Formula, Space group, System, Method, Remark, Result
amorphous InGaZnO4 quenched at 270 K/ps, -, "Ga atom (neighbours O at 1.83, 1.86 and 1.93 Å; H at 1.59 Å; nearest metal Ga at 3.12 Å; 1.59 Å from the defect) at an O vacancy holding one H (charge +1; as H on metal; the missing O was bonded to 2 In, 1 Ga and 1 Zn; nearest metals Ga at 1.8 Å, Zn at 2.2 Å, In at 2.6 Å, In at 2.8 Å and Ga at 3.3 Å)", HSE06 on r2SCAN geometries, such values missed their lab check; a learned potential made the glass, ⁷¹Ga quadrupole coupling C_Q (eQV_zz/h) 19.7 MHz; asymmetry parameter η of the electric field gradient tensor 0.30
amorphous SiO2 with 4.1 F per nm², -, "etch step (*O)2SiF2 + FNO(g) → (*O)SiF3 + *ONO (FNO breaking the Si-O back bond), at the Si that starts bonded to F at 1.56, F at 1.58, O at 1.60 and O at 1.61 Å, whose 1.61 Å bond breaks, 1.45 nm² cell", transition-state theory on r2SCAN+rVV10, "this method missed its lab check on barriers; a lower path may exist; one patch of a glass that a learned potential made; one site of one small amorphous model; the surface is metastable, as it has a lower form", log₁₀ of the barrier-crossing rate (s⁻¹ per free site) from the gas phase at 25 °C and 1 Torr 0.0; log₁₀ of the barrier-crossing rate (s⁻¹ per free site) from the gas phase at 250 °C and 1 Torr 0.4; log₁₀ of the barrier-crossing rate (s⁻¹ per free site) from the gas phase at 600 °C and 1 Torr 0.9; log10(k/s⁻¹) for barrier crossing from the adsorbed state at 25 °C 4.8; log10(k/s⁻¹) for barrier crossing from the adsorbed state at 250 °C 7.4; log10(k/s⁻¹) for barrier crossing from the adsorbed state at 600 °C 8.8
am-HfO2 with a surface OH concentration of 6.7 per nm², -, "intact adsorbed imidazole, coverage 0.84 per nm²", r2SCAN on r2SCAN+rVV10 geometries, "one small patch, and a learned potential made the glass", change in the vacuum energy level from the adsorbate-free to the adsorbate-covered surface -0.32 eV
amorphous SiO2 with one OH group to six Si (modelled as Si36O75H6), -, "reaction Si-O + NH3 → Si-NH2 + H-O of one molecule with one Si-O bond, lowest found in a search over such bonds", PBE0-D3(BJ) on r2SCAN+rVV10 geometries, the same calculation in r2SCAN+rVV10 missed its lab check on reaction energies; the glass is a bond-switching model, product-state energy with the free molecule plus empty glass as the zero of energy (negative = more stable) -0.43 eV
atomic H adsorbed on clean Ru(0001), -, coverage 0.99 per nm², vdW-DF2, -, shortest bond length between an H atom of the adsorbate and an Ru atom of the surface 1.93 Å
CF4 on the bare p(2×2)-reconstructed Ge(100) surface with buckled dimers, -, "coverage 0.78 per nm², intact", r2SCAN+rVV10, -, E_def(surface) 0.00 eV; E_def(adsorbate) 0.00 eV; interaction energy of adsorbate and substrate frozen in their adsorbed geometries -0.22 eV; nonlocal correlation contribution to the adsorption energy (dispersion) -0.17 eV; adsorption-induced change in zero-point energy 0.01 eV; highest adsorbate harmonic frequency 1248 1/cm
IrSiY, Pnma, "r2SCAN structure, axes b < a < c", LAK + Boltzmann transport with a constant relaxation time, the same calculation in r2SCAN missed its lab check on Hall coefficients for a constant mean free path; the mean Hall coefficient's sign depends on the scattering that is assumed, "ordinary low-field Hall coefficient R_H for B ∥ a at 295 K (negative for electrons) 3.10 ×10⁻¹⁰ m³/C; ordinary Hall effect (OHE) coefficient in a weak b-axis magnetic field at 295 K (negative for electrons) 1.63 ×10⁻¹⁰ m³/C; low-field ordinary Hall coefficient R_H at 295 K for B ∥ c -3.53 ×10⁻¹⁰ m³/C; ordinary Hall coefficient R_0 in the weak-field limit at 295 K, averaged over directions (negative for electron-like carriers) 0.398 ×10⁻¹⁰ m³/C"
"bcc Mo Σ23 asymmetric GB (40.5°, (5 -14 3)/(-5 -13 6)) with an interstitial O atom", -, "site ranked 8 of 86 from the most stable by a learned potential, 0.66 solute atoms per nm²", PBEsol + Landauer transport, the same calculation in r2SCAN missed its lab check on pure metals' clean boundaries, "change in specific resistance relative to the clean grain boundary 0.090 fΩ m²; specific resistance 0.982 fΩ m²; average electron reflection coefficient, incident from the (5 -14 3) grain 55.5 %; average electron reflection coefficient, incident from the (-5 -13 6) grain 55.0 %; area-normalised Landauer conductance, G/A 0.5625 ×10¹⁵ S/m²"